Computed values

[r2SCAN on HSE06 geometries] wurtzite ZnO in P6_3mc, no. 186, Zn-site Mg neighboring Zn-site Cu, charge +1, spin 1, about C1 symmetry, nucleus: Cu with 4 O at 1.89 to 1.90 Å, part of the defect and with the most spin (remark: transition-metal guests' couplings missed their lab check; the orbital term is left out, and may be large): axial ⁶³Cu hyperfine coupling b (A∥ = a + 2b) = 37.4 MHz